{"formula": "the second transition state in the aqueous cleavage of the Sc-N bond of Sc(OH)2(H2O)-NHSc(OH)2(H2O) (a cluster model of ScN) by H2O2 (keeping its O-O bond)", "case": "3 further explicit waters, etchant at 1 mol/L, a path on which the metal first binds the new group; at this point: H transfer", "xc": "B3LYP-D4/C-PCM", "Sc-N distance (bond to the leaving group) [Å]": 2.209, "magnitude of the imaginary frequency [cm-1]": 670}